Crystal & Symmetry & Case & Theory & Remark & Result \\
\hline
cubic Ag & Fm3̄m, No. 225 & substitutional aluminum impurity (AlAg), 1 in every 27 substituted & r2SCAN+D3(BJ) & doubtful & mean density of states in a window of roughly ±0.4 eV centred on EF 0.306 states/eV per atom \\
triclinic Cu₁₃Pd₂ & P1̄, No. 2 & neutral vacant copper site (VCu) (site 4 of 7), 30-atom supercell, Cu-rich conditions & PET-OMAD-S (machine-learned potential) & - & formation energy E_f 1.3 eV \\